DFT results

Calculations on vacancy-compensated Ga-doped Pca2₁ Hf₀.₂₅Zr₀.₇₅O₂, Ga on 12.5% of cation sites and vacancies on 3.12% of O sites (stress-free, one quasi-random Zr21Hf7Ga4O62 cell) with r2SCAN+rVV10 (remark: the polar phase is strongly distorted) yield a mean Bader charge on Ga atoms of 2.00 e, a mean Bader charge on Zr atoms of 2.68 e, a mean Bader charge on Hf atoms of 2.72 e and a mean Bader charge on O atoms of -1.34 e. With r2SCAN+rVV10, we obtain for vacancy-compensated Ga-doped Pca2₁ ZrO₂, Ga on 6.25% of cation sites and vacancies on 1.56% of O sites (clamped to the polar phase's (001) plane at -2% biaxial strain, in its own lowest orientation, one quasi-random Zr30Ga2O63 cell) a mean Bader charge on Ga atoms of 2.01 e, a mean Bader charge on Zr atoms of 2.69 e and a mean Bader charge on O atoms of -1.34 e.